formula	system	method	remark	result
MeOH adsorbed on amorphous Si3N4 with 4.3 F and 4.3 NH per nm²	molecularly adsorbed at 0.86 per nm²	r²SCAN+rVV10	one small patch, and a learned potential made the glass; the surface is metastable, as it has a lower form	net QTAIM charge of the adsorbate -0.03 e; ΔE_vac on adsorption -0.46 eV
WCl5 on GaN(0001), top Ga atoms three-quarters NH2-terminated and one-quarter NH3-terminated	molecularly adsorbed at 0.95 per nm²	r²SCAN+rVV10	the slab has an unscreened polarization field; a bond of the surface opens	net QTAIM charge of the adsorbate -0.48 e; ΔE_vac on adsorption 2.40 eV; modulus of the adsorbate's Hirshfeld-projected spin magnetic moment 1.02 μ_B
CO2 adsorbed on F-terminated Si(100)-(2×1) with one F per dimer atom	molecularly adsorbed at 0.85 per nm²	r²SCAN+rVV10	at best metastable, as a reacted form is lower in r2SCAN+rVV10	net QTAIM charge of the adsorbate -0.01 e; ΔE_vac on adsorption -0.07 eV
adsorbed MoO2Br2 on tetragonal MoSi2(112) (Si termination, Si precoverage 16.9 nm⁻²)	periodic surface cell of 1.24 square nanometres	rev-vdW-DF2	the surface itself rearranges; the layer rearranges into a lower form than its reference; the layer has a lower arrangement that the search missed	net atoms-in-molecules (AIM) charge of the adsorbate -1.27 e; ΔΦ (after minus before adsorption) 0.77 eV; ω_max of the adsorbate (harmonic) 998 cm⁻¹
RuO4 adsorbed on the clean In0.5Ga0.5As(110) surface	molecularly adsorbed at 0.69 per nm²	r²SCAN+rVV10	the alloy is an ordered stand-in; a bond of the surface opens	net QTAIM charge of the adsorbate -2.14 e; ΔE_vac on adsorption 0.02 eV
SiHI2 adsorbed on Si-terminated MnP-structured RhSi(011) (b < a < c) precovered with 10.1 F nm⁻²	periodic surface cell of 1.58 square nanometres	rev-vdW-DF2	the surface itself rearranges; the layer rearranges into a lower form than its reference; the layer has a lower arrangement that the search missed; may include a further rebuilding of the surface	net atoms-in-molecules (AIM) charge of the adsorbate 0.71 e; ΔΦ (after minus before adsorption) -0.71 eV; ω_max of the adsorbate (harmonic) 1733 cm⁻¹
CH3CH2CH adsorbed on Rh(100)	-	rev-vdW-DF2	-	net atoms-in-molecules (AIM) charge of the adsorbate -0.24 e; ΔΦ (after minus before adsorption) at one adsorbate per 1.16 nm² -0.42 eV; ω_max of the adsorbate (harmonic) 3015 cm⁻¹
atomic oxygen adsorbed on HfN(100) exposing both Hf and N atoms	-	rev-vdW-DF2	-	net atoms-in-molecules (AIM) charge of the adsorbate -1.12 e; ΔΦ (after minus before adsorption) at one adsorbate per 1.03 nm² 0.95 eV; ω_max of the adsorbate (harmonic) 791 cm⁻¹
atomic H adsorbed on Ru(10-15) precovered with 1.8 dmbd per nm²	1.69 nm² cell, dmbd: 2,3-dimethylbutadiene	rev-vdW-DF2	-	net atoms-in-molecules (AIM) charge of the adsorbate -0.29 e; ΔΦ (after minus before adsorption) 0.01 eV; ω_max of the adsorbate (harmonic) 1130 cm⁻¹
CO2/bixbyite-Y2O3(111) (clean surface)	molecularly adsorbed at 0.52 per nm²	r²SCAN+rVV10	-	net QTAIM charge of the adsorbate -0.31 e; ΔE_vac on adsorption 0.50 eV
Ru(Me-amd)2(CO)2 adsorbed on Al-terminated RuAl(100) precovered with 1.9 Me-amd per nm²	1.61 nm² cell, Me-amd: N,N'-dimethylacetamidinate	rev-vdW-DF2	-	net atoms-in-molecules (AIM) charge of the adsorbate -2.22 e; ΔΦ (after minus before adsorption) -0.09 eV; ω_max of the adsorbate (harmonic) 3046 cm⁻¹
Ni(Me-amd)2 adsorbed on Al/Ni-terminated NiAl(110) precovered with 12.2 Al per nm²	1.64 nm² cell, Me-amd: N,N'-dimethylacetamidinate	rev-vdW-DF2	the surface itself rearranges; an adsorbed state may be short-lived	net atoms-in-molecules (AIM) charge of the adsorbate -2.80 e; ΔΦ (after minus before adsorption) -1.21 eV; ω_max of the adsorbate (harmonic) 3076 cm⁻¹
SiCl2 adsorbed on Ru/Si-terminated CsCl-type RuSi(110) precovered with 14.4 Si per nm²	0.97 nm² cell	rev-vdW-DF2	the surface itself rearranges	net atoms-in-molecules (AIM) charge of the adsorbate -0.23 e; ΔΦ (after minus before adsorption) 0.39 eV; ω_max of the adsorbate (harmonic) 518 cm⁻¹
Al(CH3)2Cl adsorbed on Al-terminated γ-TiAl(110) precovered with 17.5 Al per nm²	periodic surface cell of 1.37 square nanometres	rev-vdW-DF2	an adsorbed state may be short-lived	net atoms-in-molecules (AIM) charge of the adsorbate -0.28 e; ΔΦ (after minus before adsorption) 0.11 eV; ω_max of the adsorbate (harmonic) 2996 cm⁻¹
MoO2Br2 adsorbed on Mo(321) with a precoverage of 7.2 CO nm⁻²	periodic surface cell of 1.11 square nanometres	rev-vdW-DF2	the layer rearranges into a higher form than its reference, and a lower one may exist; it may split as it lands	net atoms-in-molecules (AIM) charge of the adsorbate -1.89 e; ΔΦ (after minus before adsorption) 0.03 eV; ω_max of the adsorbate (harmonic) 535 cm⁻¹
CCC on the θ-CuAl2(101) surface terminated by Al and Cu	-	rev-vdW-DF2	the surface itself rearranges	net atoms-in-molecules (AIM) charge of the adsorbate -2.75 e; ΔΦ (after minus before adsorption) at one adsorbate per 1.41 nm² 0.17 eV; ω_max of the adsorbate (harmonic) 1720 cm⁻¹
CoCp2 adsorbed on bare bixbyite In2O3(111)	molecularly adsorbed at 0.56 per nm²	r²SCAN+rVV10	a self-trapped state could be lower; the gap nearly closes, so it's sensitive to the cell and method	net QTAIM charge of the adsorbate 0.86 e; ΔE_vac on adsorption -2.40 eV; modulus of the adsorbate's Hirshfeld-projected spin magnetic moment 0.00 μ_B
SiH2(NHtBu)2 adsorbed on 4H-SiC(0001), with one H on each top Si atom	molecularly adsorbed at 0.64 per nm²	r²SCAN+rVV10	-	net QTAIM charge of the adsorbate -0.01 e; ΔE_vac on adsorption -0.07 eV
Ir(cyclo[CCH2CH2CHCHCH2CH2CH])(MeCp) adsorbed on Ir(111) precovered with 3.7 N per nm²	periodic surface cell of 1.61 square nanometres	rev-vdW-DF2	an adsorbate's ring lies on the surface, and has nearly left its metal	net atoms-in-molecules (AIM) charge of the adsorbate 0.21 e; ΔΦ (after minus before adsorption) -1.38 eV; ω_max of the adsorbate (harmonic) 3081 cm⁻¹
SiClF2 on Si-terminated HfSi(210) (b < c < a setting)	-	rev-vdW-DF2	-	net atoms-in-molecules (AIM) charge of the adsorbate -0.82 e; ΔΦ (after minus before adsorption) at one adsorbate per 1.07 nm² 0.55 eV; ω_max of the adsorbate (harmonic) 829 cm⁻¹
ZrCl4 adsorbed on H-terminated Ge(110), with one H on each top Ge atom	molecularly adsorbed at 0.74 per nm²	r²SCAN+rVV10	-	net QTAIM charge of the adsorbate -0.04 e; ΔE_vac on adsorption 0.24 eV
O3/α-Al2O3(1-102) (clean surface)	molecularly adsorbed at 0.82 per nm²	r²SCAN+rVV10	the gap nearly closes, so it's sensitive to the cell and method	net QTAIM charge of the adsorbate -0.72 e; ΔE_vac on adsorption 0.20 eV; modulus of the adsorbate's Hirshfeld-projected spin magnetic moment 0.69 μ_B
CHCC* on Al/Co-terminated CoAl(110) precovered with 6.6 O*/nm²	periodic surface cell of 0.91 square nanometres	rev-vdW-DF2	-	net atoms-in-molecules (AIM) charge of the adsorbate -1.87 e; ΔΦ (after minus before adsorption) -0.16 eV; ω_max of the adsorbate (harmonic) 3007 cm⁻¹
atomic I adsorbed on Ni/Si-terminated NiSi(111) precovered with 1.9 dmap per nm²	1.54 nm² cell, dmap: 1-dimethylamino-2-propoxide	rev-vdW-DF2	the layer has a lower arrangement that the search missed	net atoms-in-molecules (AIM) charge of the adsorbate -0.48 e; ΔΦ (after minus before adsorption) 0.75 eV; ω_max of the adsorbate (harmonic) 115 cm⁻¹